## the gas-phase reaction HfEtCl3 → HfEtCl2 + Cl
a collision-limit estimate on ωB97M(2)//PBE0-D3(BJ) results
remark: not checked against measurements
log10 of an upper bound on the high-pressure rate constant in s⁻¹ (200 °C): -40.7
log10 of an upper bound on the high-pressure rate constant in s⁻¹ (300 °C): -30.6
log10 of an upper bound on the high-pressure rate constant in s⁻¹ (400 °C): -23.5

## gas-phase reaction PEt → P + Et
a collision-limit estimate on r2SCAN-D4//PBE0-D3(BJ) results
remark: not checked against measurements
log10 of an upper bound on the high-pressure rate constant in s⁻¹ (200 °C): -10.6
log10 of an upper bound on the high-pressure rate constant in s⁻¹ (300 °C): -5.8
log10 of an upper bound on the high-pressure rate constant in s⁻¹ (400 °C): -2.5

## gas-phase reaction GaMe2(NH2) → GaMe2 + NH2
a collision-limit estimate on CCSD(T)//PBE0-D3(BJ) results
remark: not checked against measurements
log10 of an upper bound on the high-pressure rate constant in s⁻¹ (200 °C): -25.5
log10 of an upper bound on the high-pressure rate constant in s⁻¹ (300 °C): -17.9
log10 of an upper bound on the high-pressure rate constant in s⁻¹ (400 °C): -12.6

## gas-phase reaction ZnMe(iPr) → ZnMe + iPr
a collision-limit estimate on PBE0-D3(BJ) results
remark: not checked against measurements
log10 of an upper bound on the high-pressure rate constant in s⁻¹ (200 °C): -8.2
log10 of an upper bound on the high-pressure rate constant in s⁻¹ (300 °C): -3.5
log10 of an upper bound on the high-pressure rate constant in s⁻¹ (400 °C): -0.2

## the gas-phase reaction [AlCl2(OH)]2 → 2 AlCl2(OH)
a collision-limit estimate on ωB97M(2)//PBE0-D3(BJ) results
remark: not checked against measurements
log10 of an upper bound on the high-pressure rate constant in s⁻¹ (200 °C): -8.5
log10 of an upper bound on the high-pressure rate constant in s⁻¹ (300 °C): -3.5
log10 of an upper bound on the high-pressure rate constant in s⁻¹ (400 °C): 0.0

## gas-phase reaction [Bi(OiPr)3]2 → 2 Bi(OiPr)3
a collision-limit estimate on r2SCAN-D4//PBE0-D3(BJ) results
remark: not checked against measurements
log10 of an upper bound on the high-pressure rate constant in s⁻¹ (200 °C): 11.3
log10 of an upper bound on the high-pressure rate constant in s⁻¹ (300 °C): 12.8

## gas-phase reaction InMe2(OPh) → InMe2 + OPh
a collision-limit estimate on PBE0-D3(BJ) results
remark: not checked against measurements
log10 of an upper bound on the high-pressure rate constant in s⁻¹ (200 °C): -10.7
log10 of an upper bound on the high-pressure rate constant in s⁻¹ (300 °C): -5.5
log10 of an upper bound on the high-pressure rate constant in s⁻¹ (400 °C): -1.7

## gas-phase reaction ReCp(CO)2(PH3) → ReCp(CO)2 + PH3
a collision-limit estimate on r2SCAN-D4//PBE0-D3(BJ) results
remark: not checked against measurements
log10 of an upper bound on the high-pressure rate constant in s⁻¹ (200 °C): -8.1
log10 of an upper bound on the high-pressure rate constant in s⁻¹ (300 °C): -3.6
log10 of an upper bound on the high-pressure rate constant in s⁻¹ (400 °C): -0.4

## the gas-phase reaction [CdF2]2 → 2 CdF2
a collision-limit estimate on CCSD(T)//PBE0-D3(BJ) results
remark: not checked against measurements
log10 of an upper bound on the high-pressure rate constant in s⁻¹ (200 °C): 1.1
log10 of an upper bound on the high-pressure rate constant in s⁻¹ (300 °C): 3.8
log10 of an upper bound on the high-pressure rate constant in s⁻¹ (400 °C): 5.7

## gas-phase reaction V(NEtMe)4 → V(NEtMe)3 + NEtMe
a collision-limit estimate on ωB97M(2)//PBE0-D3(BJ) results
remark: not checked against measurements
log10 of an upper bound on the high-pressure rate constant in s⁻¹ (200 °C): -13.2
log10 of an upper bound on the high-pressure rate constant in s⁻¹ (300 °C): -7.3
log10 of an upper bound on the high-pressure rate constant in s⁻¹ (400 °C): -3.2

## gas-phase reaction W(C6H6)(CO)3 → W(CO)3 + C6H6
a collision-limit estimate on r2SCAN-D4//PBE0-D3(BJ) results
remark: not checked against measurements
log10 of an upper bound on the high-pressure rate constant in s⁻¹ (200 °C): -15.4
log10 of an upper bound on the high-pressure rate constant in s⁻¹ (300 °C): -9.4
log10 of an upper bound on the high-pressure rate constant in s⁻¹ (400 °C): -5.3

## gas-phase reaction SiF2 → SiF + F
a collision-limit estimate on ωB97M-V//PBE0-D3(BJ) results
remark: not checked against measurements
log10 of an upper bound on the high-pressure rate constant in s⁻¹ (200 °C): -54.8
log10 of an upper bound on the high-pressure rate constant in s⁻¹ (300 °C): -42.3
log10 of an upper bound on the high-pressure rate constant in s⁻¹ (400 °C): -33.5

## gas-phase reaction MoF2 → MoF + F
a collision-limit estimate on r2SCAN-D4//PBE0-D3(BJ) results
remark: not checked against measurements
log10 of an upper bound on the high-pressure rate constant in s⁻¹ (200 °C): -40.2
log10 of an upper bound on the high-pressure rate constant in s⁻¹ (300 °C): -30.4
log10 of an upper bound on the high-pressure rate constant in s⁻¹ (400 °C): -23.5

## gas-phase reaction [Ti(NHMe)4]2 → 2 Ti(NHMe)4
a collision-limit estimate on PBE0-D3(BJ) results
remark: not checked against measurements; at the collision or kT/h limit
log10 of an upper bound on the high-pressure rate constant in s⁻¹ (300 °C): 13.1
log10 of an upper bound on the high-pressure rate constant in s⁻¹ (400 °C): 13.1

## the gas-phase reaction Ge(dmap)2 → Ge(dmap) + dmap, dmap: 1-dimethylamino-2-propoxo
a collision-limit estimate on CCSD(T)//PBE0-D3(BJ) results
remark: not checked against measurements
log10 of an upper bound on the high-pressure rate constant in s⁻¹ (200 °C): -23.9
log10 of an upper bound on the high-pressure rate constant in s⁻¹ (300 °C): -16.0
log10 of an upper bound on the high-pressure rate constant in s⁻¹ (400 °C): -10.4

## the gas-phase reaction SiF3(NEtMe) → SiF2(NEtMe) + F
a collision-limit estimate on ωB97M(2)//PBE0-D3(BJ) results
remark: not checked against measurements
log10 of an upper bound on the high-pressure rate constant in s⁻¹ (200 °C): -56.8
log10 of an upper bound on the high-pressure rate constant in s⁻¹ (300 °C): -43.8
log10 of an upper bound on the high-pressure rate constant in s⁻¹ (400 °C): -34.7

## gas-phase reaction SiF3(OH) → SiF3 + OH
a collision-limit estimate on ωB97M-V//PBE0-D3(BJ) results
remark: not checked against measurements
log10 of an upper bound on the high-pressure rate constant in s⁻¹ (200 °C): -46.3
log10 of an upper bound on the high-pressure rate constant in s⁻¹ (300 °C): -35.1
log10 of an upper bound on the high-pressure rate constant in s⁻¹ (400 °C): -27.3

## gas-phase reaction SiCl3I → SiCl2I + Cl
a collision-limit estimate on ωB97M-V//PBE0-D3(BJ) results
remark: not checked against measurements
log10 of an upper bound on the high-pressure rate constant in s⁻¹ (200 °C): -31.7
log10 of an upper bound on the high-pressure rate constant in s⁻¹ (300 °C): -23.1
log10 of an upper bound on the high-pressure rate constant in s⁻¹ (400 °C): -17.0

## the gas-phase reaction Ti(CF3)(OMe)3 → Ti(OMe)3 + CF3
a collision-limit estimate on ωB97M-V//PBE0-D3(BJ) results
remark: not checked against measurements
log10 of an upper bound on the high-pressure rate constant in s⁻¹ (200 °C): -6.7
log10 of an upper bound on the high-pressure rate constant in s⁻¹ (300 °C): -1.8
log10 of an upper bound on the high-pressure rate constant in s⁻¹ (400 °C): 1.6

## gas-phase reaction [ZnMeBr]2 → 2 ZnMeBr
a collision-limit estimate on ωB97M(2)//PBE0-D3(BJ) results
remark: not checked against measurements
log10 of an upper bound on the high-pressure rate constant in s⁻¹ (200 °C): 9.2
log10 of an upper bound on the high-pressure rate constant in s⁻¹ (300 °C): 10.4
log10 of an upper bound on the high-pressure rate constant in s⁻¹ (400 °C): 11.3

## gas-phase reaction [BeEt2]2 → 2 BeEt2
a collision-limit estimate on r2SCAN-D4//PBE0-D3(BJ) results
remark: not checked against measurements
log10 of an upper bound on the high-pressure rate constant in s⁻¹ (200 °C): 8.0
log10 of an upper bound on the high-pressure rate constant in s⁻¹ (300 °C): 10.1
log10 of an upper bound on the high-pressure rate constant in s⁻¹ (400 °C): 11.5

## gas-phase reaction SnHCl3 → SnHCl2 + Cl
a collision-limit estimate on ωB97M(2)//PBE0-D3(BJ) results
remark: not checked against measurements
log10 of an upper bound on the high-pressure rate constant in s⁻¹ (200 °C): -23.3
log10 of an upper bound on the high-pressure rate constant in s⁻¹ (300 °C): -16.2
log10 of an upper bound on the high-pressure rate constant in s⁻¹ (400 °C): -11.2

## gas-phase reaction WF6(NH3) → WF6 + NH3
a collision-limit estimate on PBE0-D3(BJ) results
remark: not checked against measurements
log10 of an upper bound on the high-pressure rate constant in s⁻¹ (200 °C): 12.1
log10 of an upper bound on the high-pressure rate constant in s⁻¹ (300 °C): 13.0

## gas-phase reaction SiCl3(dmae) → SiCl3 + dmae, dmae: 2-dimethylaminoethoxo
a collision-limit estimate on ωB97M(2)//PBE0-D3(BJ) results
remark: not checked against measurements
log10 of an upper bound on the high-pressure rate constant in s⁻¹ (200 °C): -34.7
log10 of an upper bound on the high-pressure rate constant in s⁻¹ (300 °C): -25.0
log10 of an upper bound on the high-pressure rate constant in s⁻¹ (400 °C): -18.2